First-principles data

[RPBE//rev-vdW-DF2] reaction Rh(C2H4)2(acac)* → Rh(CH3C(O)CHC(CH2)O)(C2H4)2* + H* on Rh(211) precovered with 11.2 H per nm², 1.78 nm² cell, acac: acetylacetonate (remark: any barrier to entering the layer is left out): E_TS relative to the gas-phase reactant = 1.41 eV
[optB88-vdW//rev-vdW-DF2] the reaction Si2H6* → SiH3SiH2* + H* on Si-terminated Mo3Si(110) precovered with 17.7 F per nm², 1.35 nm² cell (remark: the same calculation in rev-vdW-DF2 missed its lab check on clean surfaces' barriers; the surface itself rearranges; the layer rearranges into a higher form than its reference, and a lower one may exist): E_TS relative to the gas-phase reactant = 2.09 eV
[RPBE//rev-vdW-DF2] reaction Mo((CH3)3CN)2(N(CH3)2)2* → Mo((CH3)3CN)(N(CH3)2)2* + (CH3)3CN* on Si-terminated tetragonal MoSi2(112) precovered with 4.8 Cl per nm², supercell area of 1.65 nm² (remark: the surface itself rearranges; the layer rearranges into a higher form than its reference, and a lower one may exist; only an estimate, as no saddle converged): E_TS relative to the gas-phase reactant = 5.98 eV
[optB88-vdW//rev-vdW-DF2] reaction Mo(CH2CHCH2)Cp(CO)2* → Mo(CH2CHCH)Cp(CO)2* + H* on Mo(110) precovered with 11.4 O per nm², supercell area of 1.75 nm² (remark: the same calculation in rev-vdW-DF2 missed its lab check on clean surfaces' barriers; the layer has a lower arrangement that the search missed; the layer rearranges into a higher form than its reference, and a lower one may exist): E_TS relative to the gas-phase reactant = -1.01 eV, ΔE_TS relative to the clean surface (gas-phase reference for both) = 3.10 eV
[RPBE//rev-vdW-DF2] reaction Ir(cod)(Cp)* → Ir(cod)* + (Cp)* on Ir(211), cod: 1,5-cyclooctadiene (remark: the path may rise further; only an estimate, as no saddle converged): E_TS relative to the gas-phase reactant = -0.08 eV
[rev-vdW-DF2] elementary step Al(CH3)2Cl* → Al(CH3)Cl* + CH3* over the Al/Sc termination of Al3Sc(111) after deposition of 16.4 Al atoms per nm², supercell area of 1.16 nm² (remark: this method missed its lab check on clean surfaces' barriers; the saddle has no imaginary mode on a rigid slab; the surface itself rearranges): E_TS relative to the gas-phase reactant = -1.22 eV
[optB88-vdW//rev-vdW-DF2] bond-breaking step CH3CH2I* → C2H5* + iodine adatom on ruthenium (0001) with a preadsorbed PF3 density of 2.9 nm⁻², supercell area of 1.02 nm² (remark: the same calculation in rev-vdW-DF2 missed its lab check on clean surfaces' barriers; any barrier to entering the layer is left out): E_TS relative to the gas-phase reactant = -1.08 eV
[r²SCAN+rVV10//rev-vdW-DF2] SiH2Cl2* → SiH2Cl* + Cl* on NiSi(111) (Ni/Si-terminated) with 1.9 nm⁻² of preadsorbed N,N'-dimethylacetamidinate, 1.54 nm² cell, Me-amd: N,N'-dimethylacetamidinate (remark: the same calculation in rev-vdW-DF2 missed its lab check on clean surfaces' barriers; the search may have missed a lower arrangement of the layer; getting through the layer probably has a higher barrier; an earlier saddle may be higher; the top lies below the separated reactants or products): E_TS relative to the gas-phase reactant = -0.68 eV
[RPBE//rev-vdW-DF2] reaction Cu(P(CH3)3)(acac)* → Cu(P(CH3)3)* + acac* on Al-terminated θ-CuAl2(001) precovered with 21.9 Cu per nm², 1.83 nm² cell, acac: acetylacetonate (remark: the saddle has no imaginary mode on a rigid slab; the surface itself rearranges; counts from the reactant's rearranged layer; the layer is metastable): E_TS relative to the gas-phase reactant = -0.10 eV
[r²SCAN+rVV10//rev-vdW-DF2] Si2H6* → 2 SiH3* step on the Si-terminated NbSi2(10-12) surface at a precoverage of 7.8 CH3O per nm², supercell area of 1.53 nm² (remark: the same calculation in rev-vdW-DF2 missed its lab check on clean surfaces' barriers; the surface itself rearranges; the barrier may be too low, as DFT didn't follow the whole path): E_TS relative to the gas-phase reactant = 2.74 eV
[optB88-vdW//rev-vdW-DF2] reaction Co(Me-amd)2* → Co(CH3NC(CH2)NCH3)(Me-amd)* + H* on Si-terminated CoSi2(111) precovered with 8.1 Cl per nm², 1.49 nm² cell, Me-amd: N,N'-dimethylacetamidinate (remark: the same calculation in rev-vdW-DF2 missed its lab check on clean surfaces' barriers; the surface itself rearranges): E_TS relative to the gas-phase reactant = 0.43 eV
[rev-vdW-DF2] reaction Al(CH3CH(CH2)CH3)3* → Al(CH3CH(CH2)CH3)2* + CH3CH(CH2)CH3* on Al-terminated RuAl(100) precovered with 1.9 (EtCp) per nm², supercell area of 1.61 nm² (remark: this method missed its lab check on clean surfaces' barriers; counts from the reactant's rearranged layer; the top may be too high, as its layer is in a higher form than the reactant's; the search may have missed a lower arrangement of the layer; any barrier to entering the layer is left out): E_TS relative to the gas-phase reactant = -0.20 eV